| Compound | Space group | Method | Result |
|---|---|---|---|
| C17H15N3OS | P-1, No. 2 | r²SCAN+rVV10 | N 2p orbital occupancy per atom 3.2; centre of gravity of the occupied N 2p states with respect to the top of the valence band -5.04 eV; S 3p orbital occupancy per atom 3.8; centre of gravity of the occupied S 3p states with respect to the top of the valence band -4.01 eV |
| Sc3Co | Immm | r²SCAN | Sc-3d N(EF) per eV per Sc atom 0.88; Co-3d N(EF) per eV per Co atom 0.22 |
| Y3Pd4Ge4 | Immm, No. 71 | r²SCAN | volume 18.7 Å3/atom |
| MnPd6Zn3 | P21/m, No. 11 | r²SCAN | shortest Pd–Zn distance 2.56 angstrom; shortest Mn–Pd distance 2.70 angstrom; nearest-neighbour Pd–Pd distance 2.71 angstrom |